Calculated properties

Crystal, Symmetry, Case, Functional, Remark, Result
methylated amorphous SiO2 with 2.8 Si-CH3/nm² and 1.4 OH/nm² (model of SiOCH), -, "reaction O-H* + Ru(acac)2(CO)2 → O-Ru(acac)(CO)2* + Hacac (Ru(acac)2(CO)2 = bis(acetylacetonato)dicarbonylruthenium) at a full inhibitor layer of (dimethylamino)trimethylsilane (bound by SiMe3(NMe2) + H* → SiC3H9* + C2H7N; 0.7 per nm²), 1.45 nm² surface unit cell, gas-phase pressure of 10 Pa", transition-state theory on rev-vdW-DF2//r2SCAN+rVV10, "not checked against measurements; from a constrained structure, not a true saddle; one patch of a glass that a learned potential made; the slab may have a lower form; the top may be a constrained point on the way into the layer; with estimated vibrations", "log10 of the site-normalised net rate (s⁻¹) at 150 °C, parallel reactions not considered -19.9; log10 of the site-normalised net rate (s⁻¹) at 250 °C, parallel reactions not considered -16.7; log10 of the site-normalised net rate (s⁻¹) at 350 °C, parallel reactions not considered -14.5"
gas-phase dissociative electron attachment e⁻ + BCl3(NMe3) → BCl3⁻ + NMe3, -, -, r2SCAN-D4//ωB97X-D3(BJ), not checked against measurements, thermochemical onset at 0 K 0.57 eV
O6Pb2TiZr, R3m, "copper atom occupying a lead lattice site (CuPb), 3a site, 9-fold coordinated by O, average neighbour distance 2.77 Å, with elemental reservoirs", r2SCAN with HSE06 band edges, not checked against measurements, formation energy with the Fermi level at midgap 1.89 eV; thermodynamically stable charge state at EF = E_VBM + Eg/2 0.00 e
a-InGaZnO (In:Ga:Zn = 5:1:6), -, "Zn atom (bonded to 5 O; 3.77 Å from the defect) at an O vacancy holding one H (charge -1; as H on metal; the missing O was bonded to 1 In, 1 Ga and 2 Zn; nearest metals Zn at 2.0 Å, In at 2.1 Å, Zn at 2.3 Å, Ga at 2.4 Å and Zn at 2.9 Å)", r2SCAN meta-GGA, "not checked against measurements; a learned potential made the glass; it may ionize in a larger cell; metals trap two of the electrons, and in HSE06 such forms are almost never as stable as charge +1; without the cell's charged background, about 0.2 eV higher per unit of positive charge; with the core hole its sign may differ", "initial-state contribution to the Zn 1s binding energy shift from the average over Zn atoms in the defect-free film 0.25 eV; initial-state contribution to the Zn 1s binding energy shift, referenced to the same atom with no defect present 0.14 eV"
NO adsorbed on Mo/N-terminated β-Mo2N(001), -, -, detailed balance with unit sticking on RPBE//rev-vdW-DF2, the same calculation in rev-vdW-DF2 missed its lab check on binding energies, log10(kd/s⁻¹) for desorption at 200 °C -12.2; log10(kd/s⁻¹) for desorption at 300 °C -7.1; log10(kd/s⁻¹) for desorption at 400 °C -3.5
otherwise hydrogen-terminated Si(001) 2x1 surface, -, "reaction C2H5* → H* + C2H4(g) (β-hydride elimination; the group's β H atom goes to the Si atom that bore the alkyl) at the two atoms of one dimer (Si-C2H5 and Si-H), cell cross-section 2.36 nm² parallel to the surface", rev-vdW-DF2//r2SCAN+rVV10, not checked against measurements, "activation energy Ea 3.33 eV; Eb,rev referenced to the adsorbed products 1.94 eV"
"La-substituted Al0.83Sc0.17N in the layered hexagonal phase, kept flat, with La at 2.08% cation-site occupancy", -, "zero pressure, one Al39Sc8LaN48 SQS", GGA-PBEsol, not checked against measurements, unit-cell parameter a 3.390 Å; lattice parameter c 4.248 Å
BLuNi4, P6/mmm, -, RPBE + Boltzmann transport, the same calculation in r2SCAN missed its lab check, phonon-limited electrical resistivity along a at 673 K 66.4 micro-ohm cm; phonon-limited electrical resistivity along c at 673 K 26.7 micro-ohm cm; direction-averaged phonon-limited resistivity at 673 K 44.3 micro-ohm cm
C6H5O⁻ binding to [Ga(H2O)6]³⁺ in water (giving [Ga(C6H5O)(H2O)5]²⁺ + H2O), -, "ligand, in any protonation state: phenolate", PBE0-D3(BJ)/SMD//B3LYP-D4 with no outer waters, the same calculation in ωB97M-V/SMD missed its lab check; the method's mean absolute error on like measurements is 8.8 log units, log10 of the complex formation constant at 25 °C 16.6
reaction 2 Al(CH3)3(g) + MoO2F2(g) → Mo(s) + 2 AlF(g) + 2 CO(g) + 3 H2(g) + 4 CH3(g), -, -, ωB97M(2) with measured sublimation enthalpies, the same calculation in ωB97M-V missed its lab check, reaction enthalpy ΔH at T = 298 K 9.98 eV
gaseous Ge(OH)(acac)⁻, -, "doublet, anion of: (acetylacetonato)(hydroxo)germanium", ωB97X-D3(BJ), -, zero-point vibrational energy 3.383 eV
pristine α-Al2O3(0001), -, "etch step PF3(g) → F (on 1 Al) + PF2 (on 1 Al and 1 O) (PF3 breaking its P-F bond), computational cell spanning 1.37 nm² in the surface plane", r2SCAN+rVV10, -, ZPE correction to the activation energy from the adsorbed state -0.02 eV; zero-point energy correction to the TS energy with respect to the isolated reactants 0.00 eV; ΔZPE_ads (before reaction) 0.02 eV; ΔE_ZPE for forming the product from the separated reactants 0.01 eV
"one H2S molecule on free-standing nanoporous graphene (one C6 ring removed, 6 pore-edge C atoms replaced by O)", -, permeation TS, r2SCAN+rVV10, -, harmonic frequency of the adsorbate's highest mode (frozen substrate) 2869 cm⁻¹; 2nd highest harmonic normal-mode frequency of the guest with all host atoms fixed 2849 cm⁻¹; 3rd highest harmonic vibrational frequency of the guest (sheet fixed) 1220 cm⁻¹; 4th highest harmonic frequency from the guest-only partial Hessian 369 cm⁻¹; 5th highest harmonic frequency from the guest-only partial Hessian 299 cm⁻¹; 6th highest harmonic frequency from the guest-only partial Hessian 205 cm⁻¹
monoclinic-phase HfO2(-111) without adsorbates, -, "one impact of a neutral 25 eV Ar atom, incident along the normal, on a line that passes 0.83 Å from O 1.0 Å below the top and 1.46 Å from Hf 1.5 Å below the top, slab at 0 K", r2SCAN molecular dynamics, "not checked against measurements; one trajectory, not a mean", number of target bonds broken and not re-formed 0.00
reaction Ru(dmpd)2* → Ru(dmpd)* + dmpd* on Ru(10-15), -, "dmpd: 2,4-dimethylpentadienyl", RPBE//rev-vdW-DF2, this method puts whole depositions too far uphill, reaction energy with each species adsorbed separately -2.81 eV
the gas-phase protolysis AlCl3 + H2O2 → Al(OOH)Cl2 + HCl, -, -, CCSD(T)//ωB97X-D3(BJ), -, H(products) − H(reactants) at 298 K -3.1 kJ mol⁻¹
F-atom loss on electron ionization of gaseous SiF2Br (products: SiFBr⁺ + F + 2 e⁻), -, -, ωB97M-V//ωB97X-D3(BJ), not checked against measurements, thermochemical onset at 0 K 14.30 eV
β-Si3N4(0001) with 6.0 OH and 6.0 NH per nm², -, "etch step (*N)2(*NH)Si(OH) + H2O(g) → (*N)(*NH)Si(OH)2 + *NH (H2O breaking the Si-N back bond (to *N)), 1.50 nm² cell", HSE06-D3(BJ)//r2SCAN+rVV10 with a CCSD(T) cluster correction, "not checked against measurements; the surface is metastable, as it has a lower form", binding energy of the reactant to the surface (negative if bound) -0.55 eV; energy of the product state with respect to the non-interacting reactants 0.63 eV
a-Al2O3/a-InGa3Zn2O8 stack, -, "model's only O atom bonded to two Ga, one Al and one In in the amorphous InGa3Zn2O8 in a stack", PBEsol on HSE06 geometries, atoms' shifts narrowly missed their lab check; one small model of the interface, "O 1s binding energy shift in the initial-state approximation, relative to the average binding energy in the interior of the amorphous InGa3Zn2O8 0.20 eV"
a-InGaZnO (In:Ga:Zn = 4:2:3), -, "O atom (bonded to 2 In and 1 Zn; to 3 In and 1 Zn without the defect; 3.25 Å from the defect) at interstitial H (charge -1; as H on metal; nearest metals In at 1.8 Å, Zn at 1.8 Å, Ga at 2.8 Å, In at 2.9 Å and Zn at 3.0 Å)", LAK on r2SCAN geometries, such values missed their lab check; a learned potential made the glass; usually not the lowest form at this charge, oxygen-17 quadrupolar coupling C_Q 2.21 MHz
EtCp* + O* → cyclo[C(CHCH3)CHCHCHCH]* + OH* on Rh(211), -, -, RPBE//rev-vdW-DF2, not checked against measurements, reaction energy with each species adsorbed separately -0.16 eV
the gas-phase reaction AlMe3(NMe3) → AlMe3 + NMe3, -, -, PBE0-D3(BJ), -, "d_reactant(Al-N), leaving ligand 2.093 Å; total Wiberg-Mayer bond order to the leaving ligand 0.38; reciprocal of the compliance constant of the bond that breaks 97 N/m; atoms-in-molecules (AIM) charge on the leaving ligand in the reactant 0.01 e; vertical bond dissociation energy, electronic energy only 152 kJ mol⁻¹"
3-atom Ti cluster on the W(110) surface, -, "lowest-energy structure found, unreacted with the surface", GGA-PBEsol, the same calculation in r2SCAN+rVV10 missed its lab check, "cluster binding energy per atom vs. separated adatoms on the surface (positive = bound) 0.27 eV; adatom detachment energy (one atom, final state an isolated adatom) 0.49 eV; energy per metal atom referenced to the bulk phase of the metal -0.29 eV; Eb = (E_slab + n E_atom − E_cluster/slab)/n 6.12 eV"
unsupported 8-cation-layer (110) slab cleaved from ferroelectric o-ZrO2 (Pca21), -, "polar axis along c, 4 H2O adsorbed on each surface per 37 Å² cell", r2SCAN+rVV10, not checked against measurements, "interlayer relaxation between cation layers 1 and 2 relative to the bulk (numbered from the surface, averaged over both faces) 1.3 %; interlayer relaxation between cation layers 2 and 3 relative to the bulk (numbered from the surface, averaged over both faces) -1.0 %; interlayer relaxation between cation layers 3 and 4 relative to the bulk (numbered from the surface, averaged over both faces) 1.5 %; interlayer relaxation between cation layers 4 and 5 relative to the bulk (numbered from the surface, averaged over both faces) -0.6 %"